Computed values

With r2SCAN+rVV10, we obtain for triclinic H3BO3 an elastic constant C45 of -1.9 GPa, an elastic constant C46 of -2.6 GPa and an elastic constant C56 of 1.4 GPa.

Calculations on Ca2Fe2As2N (space group No. 12) with r²SCAN yield an E_f of -0.9 eV atom⁻¹.

With r²SCAN, we obtain for Zn4Ga4Sn (space group No. 12) an electric field gradient Vzz at Ga of -5.72 ×10²¹ V/m², a (Vxx − Vyy)/Vzz at the Ga site of 0.31, an abs(CQ) for Ga of 23.7 MHz, a position of the highest-frequency peak in the gallium NQR spectrum of 12.0 MHz, an electric field gradient Vzz at Sn of -13.3 ×10²¹ V/m² and a (Vxx − Vyy)/Vzz at the Sn site of 0.26.

Calculations on the 121Sb Mössbauer spectrum of Sr2Pt3AgSb4 (space group No. 115) with r²SCAN yield a site-averaged isomer shift δIS (rel. to InSb) of 0.35 mm/s.

Calculations on TaAuZn2 (space group No. 99) with r²SCAN yield an ε′(633 nm) of 2.2 and an imaginary part of the dielectric constant at a wavelength of 633 nm of 23.

Calculations on Nb2CoNi3 (space group No. 194) with r²SCAN yield an electric field gradient Vzz at Nb of -0.79 ×10²¹ V/m², a (Vxx − Vyy)/Vzz at the Nb site of 0.00, an abs(CQ) for Nb of 6.14 MHz, a position of the highest-frequency peak in the niobium NQR spectrum of 1.02 MHz, an electric field gradient Vzz at Co of 1.49 ×10²¹ V/m² and a (Vxx − Vyy)/Vzz at the Co site of 0.00.

With r²SCAN, we obtain for Pd2AuGa8 (space group No. 12) a worst-axis ρ0λ of 27.5 ×10⁻¹⁶ Ω m².

With r2SCAN+U+rVV10, we obtain for MnRe2O8 (space group C2/m) a net spin moment of 0.0 μB per atom.

Calculations on Y2MnPt4Al3 (space group No. 115) with r²SCAN yield a volume of 18 Å³/atom.

Calculations on C11H16ClN3O6S2 (space group No. 2) with r2SCAN with spin–orbit coupling yield a VB spin splitting of 0.00 meV, a valence-band spin-splitting coefficient α of 0.00 eV Å, a spin splitting ΔCB of 0.00 meV and a linear spin-splitting coefficient of the conduction band of 0.00 eV Å.

Calculations on Ta3RuPt2 (space group No. 51) with r²SCAN yield an electric field gradient Vzz at Ru of -6.26 ×10²¹ V/m², a (Vxx − Vyy)/Vzz at the Ru site of 0.12, an abs(CQ) for Ru of 69.7 MHz and a position of the highest-frequency peak in the ruthenium NQR spectrum of 20.8 MHz.

Calculations on BaCaHgSb2 (space group Cmc21) with r2SCAN with spin–orbit coupling yield a VB spin splitting of 9 meV, a valence-band spin-splitting coefficient α of 0.33 eV Å, a spin splitting ΔCB of 0.00 meV and a linear spin-splitting coefficient of the conduction band of 0.25 eV Å.